{"formula": "monoclinic C10H8N6", "sg": "P2_1/c", "case": "[100], [010] shear strain component = +2.25%", "xc": "rVV10", "calculated smallest direct gap [eV]": 3.100}
{"formula": "tetragonal Ca2Li2STeF2", "sg": "P4mm", "xc": "LDA", "volume [Å³ per atom]": 16.5}
{"formula": "tetragonal LiZrPdIn", "sg": "P4/nmm", "xc": "r2SCAN", "calculated band gap [eV]": 0.00}
{"formula": "NaSbTe2", "sg": "R3m", "xc": "HSE06", "formation energy [eV per atom]": -0.49}
{"formula": "h-WO3", "sg": "P6/mmm", "experimental value": "WO3 (P21/c): smallest direct gap 3.5 eV (direct optical gap, photoelectrochemical)", "xc": "HSE06", "calculated smallest direct gap [eV]": 2.505}
{"formula": "chalcopyrite CuGaS2", "case": "under biaxial strain of -3.6% in the (110) plane, other dimensions fixed", "experimental value": "unstrained CuGaS2 (I-42d): band gap 2.5 eV (77 K, direct, A transition, E parallel c, wavelength derivative reflectivity)", "xc": "MS1", "calculated smallest direct gap [eV]": 1.521}
{"formula": "tetragonal Cs2CuAuC4", "sg": "P4/mmm", "xc": "LDA", "volume [Å³ per atom]": 25.9}
{"formula": "KMnVF6", "sg": "P312", "case": "-3% biaxial strain in the (0001) plane, other dimensions held", "xc": "LDA+U", "calculated band gap [eV]": 1.87}
{"formula": "rhombohedral SrFeBi2O6", "sg": "R3", "xc": "B1WC", "largest spin moment on one atom [μB]": 4.079}
{"formula": "orthorhombic Sr3NbN3", "sg": "Cmcm", "case": "constrained to the Ca3NbN3 lattice", "xc": "PBEsol", "bulk modulus [GPa]": 136}
{"formula": "orthorhombic NiGe3S4", "sg": "Pmmm", "case": "constrained to the SnGe3S4 lattice", "xc": "PBEsol", "density of states within about 0.2 eV of the Fermi level [states/eV per atom]": 0.460, "spin polarisation near the Fermi level [%]": -15.28, "largest spin moment on one atom [μB]": 0.971}
{"formula": "hcp Ni", "sg": "P63/mmc", "case": "-1.5% uniaxial strain along [0001]", "experimental value": "unstrained Ni (cubic, Fm-3m): density 8.9 g/cm³ (293 K); unstrained Ni (α, hcp, P63/mmc): a = 2.5, c = 4.09 Å", "xc": "PBEsol", "lattice constant a [Å]": 2.457, "lattice constant c [Å]": 3.954, "density [g/cm³]": 9.429, "mean distance to the nearest neighbour [Å]": 2.433, "shortest distance from Ni to its first shell of neighbours [Å]": 2.433, "longest distance from Ni to its first shell of neighbours [Å]": 2.457}